Computed values

With PBEsol on HSE06 geometries, we obtain for La on the Al site adjacent to La on the Al site in α-Al2O3 (space group R-3c, #167) (charge +1, spin 1/2, about C1 symmetry, nucleus: Al with 6 O at 1.80 to 2.01 Å, 1.96 Å from the atom with the most spin) (remark: the isotropic part lacks core polarization) an a_iso(²⁷Al) of -11.6 MHz and a ²⁷Al dipolar hyperfine coupling b (A∥ = a_iso + 2b) of 0.56 MHz. With r2SCAN, we obtain for Si on the Ga site adjacent to a vacant In site in CuAu-type In0.5Ga0.5As (In and Ga in alternate (001) planes (the real alloy is mostly random), charge 0, C1 symmetry, local vibrational mode: the 3rd highest of 3) (remark: a nearby empty level may soften the modes too much) an isotopic shift Δν in the harmonic approximation (³⁰Si relative to ²⁸Si at the Si atom of the defect) of -9.2 cm⁻¹. Calculations on substitutional rhenium on an zirconium site in a-Cu50Zr50 (mean over sites) with r2SCAN (remark: not checked against measurements; a learned potential made the glass; only 1 site gave a value) yield a substitutional energy with respect to bulk rhenium and bulk zirconium of 0.79 eV. With r2SCAN, we obtain for an O atom (bonded to 1 In, 1 Ga and 1 Zn; 2.08 Å from the defect) at interstitial H (charge +1; as a hydroxyl; nearest metals Ga at 2.3 Å, Zn at 2.5 Å, In at 2.6 Å, Ga at 3.0 Å and In at 3.2 Å) in amorphous InGaZnO_x (In/Ga/Zn molar ratio 2/3/1) (remark: not checked against measurements; a learned potential made the glass; without the cell's charged background, about 0.2 eV higher per unit of positive charge; with the core hole its sign may differ) an O 1s binding energy shift in the initial-state approximation, relative to the O mean in the pristine film of 0.09 eV and an initial-state O 1s core-level binding energy shift relative to the same atom in the defect-free structure of 0.28 eV. Calculations on a single Bi adatom at a B step (with a triangular microfacet) of Al(111) with transition-state theory on PBEsol with r²SCAN+rVV10's prefactor (remark: the same calculation in r2SCAN+rVV10 missed its lab check on barriers; only a scale, as the barrier is under 3 kT) yield a rate constant k(400 °C) per path for terrace hops of 9.7e+10 s⁻¹. With TASK on r²SCAN geometries, we obtain for tungsten-doped α-Ga2O3 (R-3c), 6.25% Ga-site substitution, 2.6×10²¹ cm⁻³ (periodic array of neutral dopants, at the undoped r2SCAN lattice, no spin-orbit coupling) (remark: not checked against measurements) a calculated center of gravity of the majority-spin in-gap impurity band relative to the valence-band maximum of 3.79 eV, a calculated minimum energy E_min of the impurity-derived majority-spin gap states (vs. VBM) of 3.73 eV, a calculated majority-spin in-gap impurity band maximum above the valence band edge of 3.89 eV, a proportion of majority-spin in-gap impurity band states occupied by electrons of 100 %, a weight of the majority-spin in-gap impurity states on the W site of 78 % and a percentage of the dopant-induced majority-spin band in the gap residing on the atoms next to tungsten of 13 %. With r2SCAN, we obtain for m-phase ZrO2 (P21/c) with a tin content of 6.25% of all cations (clamped to the polar phase's (001) plane at +2% biaxial strain, in its own lowest orientation, one quasi-random Zr30Sn2O64 cell) (remark: not checked against measurements) a ΔE vs. polar Pca21 film of -73.3 meV per formula unit. Calculations on Be on the Os site in AlOs (space group Pm-3m, #221) with r2SCAN (remark: not checked against measurements) yield a heat of solution of beryllium (references: bulk Be and bulk Os) of 0.70 eV. With r2SCAN, we obtain for an O atom (neighbours Zn at 1.85 Å (which has 3 O), Zn at 1.92 Å (4 O), In at 2.09 Å (5 O); 2.56 Å from the defect) at an O vacancy with one H 3.0 Å away (charge 0; as H on metal; the missing O was bonded to 2 In and 2 Zn; the metals nearest to the vacant site are In at 1.8 Å, Zn at 2.1 Å, Zn at 2.1 Å, Zn at 2.5 Å and Zn at 3.4 Å) in amorphous InGaZnO_x (In/Ga/Zn molar ratio 2/1/3) (remark: not checked against measurements; a learned potential made the glass; the structure isn't a minimum in HSE06; this form is never the stable one in HSE06) a ¹⁷O a_iso of -45.1 MHz, a smallest-magnitude principal value of the ¹⁷O hyperfine tensor of -37.0 MHz, a ¹⁷O hyperfine coupling Ayy (intermediate-magnitude principal value) of -37.3 MHz and a ¹⁷O hyperfine coupling Azz (largest-magnitude principal value) of -60.9 MHz. With r²SCAN-D4/SMD//B3LYP-D4, we obtain for Si–Ge oxidation by HO2⁻(aq) in SiGe modeled as the Si(OH)3-Ge(SiH3)3 cluster (3 further explicit waters, etchant at 1 mol/L, multistep oxidation) (remark: this method missed its lab check; the change with temperature is unreliable; another path, with a much lower barrier, may be taken instead; ωB97M-V's barriers for Ge and SiGe are far above those from measured etch rates) a decadic logarithm of the Eyring–Polanyi rate per bond in s⁻¹ at 80 °C with etchant at 1 mol dm⁻³ of 8.3. Calculations on one CO2 molecule in a-GeS2 (at one cell's lowest site, centred 2.67 Å from the nearest atom of the undisturbed glass, closest contact O to Ge 2.52 Å) with rev-vdW-DF2 on r²SCAN+rVV10 geometries (remark: not checked against measurements; a learned potential made the glass) yield an E(host + dissolved gas) − E(host) − E(free gas) of -0.32 eV. With LAK on r²SCAN geometries, we obtain for the 24 Zn atoms in amorphous Ga-Zn oxide (Ga:Zn = 2:1) (defect-free, quenched sample 8) (remark: such values missed their lab check; a learned potential made the glass) a ⁶⁷Zn C_Q magnitude averaged over all sites of 25.4 MHz, a mean abs(C_Q) of ⁶⁷Zn (3 sites, Zn–O CN = 3) of 52.5 MHz and a mean abs(C_Q) of ⁶⁷Zn (20 sites, Zn–O CN = 4) of 21.1 MHz.